DFT results

Within HSE06, SrLaAu₂P₂ (P3̄m1) (-3.6% [112̄0] uniaxial strain) is found to have a density of states within about 0.2 eV of the Fermi level of 0.298 states/eV per atom, an energy relative to the unstrained cell of 13.13 meV/atom and a uniaxial stress, positive in tension of -5.094 GPa.
Within PBEsol, Fe₃Ni₃Sb₂As (P6̄) (remark: not the ground state) is found to have a density of states within about 0.4 eV of the Fermi level of 0.867 states/eV per atom, a spin polarisation near the Fermi level of -46.12 %, a shear modulus (Hill average) of 29.44 GPa, a Young's modulus (Hill average) of 81.42 GPa, a highest zone-centre vibration of the computed cell of 306.3 cm⁻¹ and a largest spin moment on one atom of 2.288 μB.